r2SCANh gives RbAg2AuS2 [C2/m] (C2/m order with 67% unlike pairs) a calculated band gap of 2.7 eV.
r2SCAN predicts that PtAg3 [Pm-3m] (remark: doubtful: the k-mesh, or the interpolation on it, may be too coarse) has an electronic DOS in a window of about ±0.2 eV centered on the Fermi energy of 0.256 states/eV per atom and an average Fermi velocity of 9.374 10⁵ m/s.
PBEsol gives Ni3PdInBi [P-6m2] an electronic DOS in a window of about ±0.2 eV centered on the Fermi energy of 0.757 states/eV per atom.
r2SCAN predicts that MnFe3N4 [Pc] has a volume per atom of 9 Å^3/atom.
LDA predicts that KInBiH [P3m1] (remark: doubtful: the gap is so narrow that the bands may be inverted) has a hole effective mass (harmonic mean over directions) of 0.091 m_e.
M06-2X predicts that PoSe2 [R-3m] (+3% uniaxial strain along [1-100]) has a calculated direct gap E_g,dir of 2.842 eV.
PET-OMat-S (machine-learned potential) predicts that TaOsAgO6 [P312] (+2% biaxial strain in the (0001) plane) has a strain energy of 7.820 meV/atom and an average in-plane stress (tensile positive) of 4.771 GPa.
r2SCAN gives PdCoNiSi6 [Imm2] a D_calc of 5.306 g cm⁻³, an average nearest-neighbour interatomic distance of 2.327 Å, a lattice constant a of 3.830 Å, a length of lattice vector b of 5.577 Å, a unit-cell parameter c of 11.50 Å and a mean bond length between the Pd site and its 8 nearest neighbours of 2.461 Å.
PBEsol gives Cu2ZnGeS4 [Ama2] (+1.5% biaxial strain in the (100) plane) a volume per atom of 19 Å^3/atom.
PBEsol predicts that MgMnTeO6 [P312] (at 4 GPa) (remark: not the ground state) has an average electron effective mass of 0.83 m_e.
BEEF-vdW predicts that TiPt3Ag2 [Cmmm] has an E_f of -0.4 eV per atom.
PBEsol+DMFT predicts that Mn5C3 [I4/mcm] has a maximum long-time d-shell magnetic moment in the paramagnetic phase of 0.524 Bohr magnetons, a largest unscreened (instantaneous) d-shell local moment of 2.037 Bohr magnetons and a mass enhancement m*/m of 1.590.
PET-OMAD-S (machine-learned potential) predicts that Rb3Cs3Cd6AsP5 [P31m] (-0.75% uniaxial strain along [1-100]) has a volume per atom of 31 Å^3/atom.
r2SCAN0 gives Ba3CaGe2O8 [P-3m1] a calculated band gap of 7.2 eV.
r2SCAN predicts that MoPtGa [Cmmm] (+2% uniaxial strain along [100], other dimensions held) has an electronic DOS in a window of about ±0.2 eV centered on the Fermi energy of 0.571 states/eV per atom, a strain energy of 5.042 meV/atom and a uniaxial normal stress (compression negative) of 4.945 GPa.
r2SCAN predicts that Ti4IrNi3 [R-3m] has an E_f of -0.5 eV per atom.
MVS gives NaYO2 [R-3m] an average electron effective mass of 0.90 m_e.
PBEsol gives LuNiGa5 [P4/mmm] (+4.5% biaxial strain in the (001) plane) a volume per atom of 17 Å^3/atom.
TPSS predicts that Al3B4N6As [R3m] (+1.6% biaxial strain in the (0001) plane) has an electronic DOS in a window of about ±0.4 eV centered on the Fermi energy of 0.056 states/eV per atom, a strain energy of 6.147 meV/atom and an average in-plane stress (tensile positive) of 6.650 GPa.
PBEsol predicts that Ni3Ag3Ga2 [Pmmm] has a volume per atom of 14 Å^3/atom.
HSE06 gives Pb2Si7C [R3m] (remark: doubtful: it includes the strain energy of another functional's geometry) an E_f of 0.4 eV per atom.
PBEsol predicts that Sr2PtAl [R3m] (+2.4% biaxial strain in the (0001) plane, other dimensions held) has an electronic DOS in a window of about ±0.2 eV centered on the Fermi energy of 0.835 states/eV per atom, an average Fermi velocity of 4.158 10⁵ m/s, a strain energy of 9.645 meV/atom and an average in-plane stress (tensile positive) of 1.837 GPa.
r2SCAN-L gives tetragonal YSi2 an electronic DOS in a window of about ±0.2 eV centered on the Fermi energy of 0.412 states/eV per atom.
HSE06 predicts that Cs2KSbF6 [Fm-3m] has a calculated band gap of 5.4 eV.
rVV10 predicts that C5H5BrClN [Pca21] (at 1.5 GPa) has a hole effective mass (harmonic mean over directions) of 3.005 m_e.
r2SCAN gives TiAg [Imma] an electronic DOS in a window of about ±0.4 eV centered on the Fermi energy of 0.987 states/eV per atom, a spin polarization ratio near the Fermi energy of 13.04 %, a largest single-site spin moment (m_max) of 0.977 Bohr magnetons and an energy difference ΔE with respect to the R-3m ordered configuration of -45.34 meV/atom.
TPSS gives Ir2AgCu3Al2 [R3m] an electronic DOS in a window of about ±0.2 eV centered on the Fermi energy of 0.432 states/eV per atom.
LDA gives Tl2MoBr5I [I4mm] an electronic DOS in a window of about ±0.2 eV centered on the Fermi energy of 0.580 states/eV per atom, a spin polarization ratio near the Fermi energy of 99.97 % and a largest single-site spin moment (m_max) of 1.585 Bohr magnetons.
PBEsol gives Ba2TiO3H [Immm] a volume per atom of 15 Å^3/atom.
HSE06 gives PdCl2 [Pa-3] an electronic DOS in a window of about ±0.4 eV centered on the Fermi energy of 0.515 states/eV per atom.
optPBE-vdW gives B4NP2As [P3m1] a volume per atom of 11 Å^3/atom.
PBEsol predicts that Co7MnNi2 [P3m1] (remark: doubtful) has an electronic DOS in a window of about ±0.2 eV centered on the Fermi energy of 1.141 states/eV per atom, a spin polarization ratio near the Fermi energy of -33.33 % and a largest single-site spin moment (m_max) of 1.657 Bohr magnetons.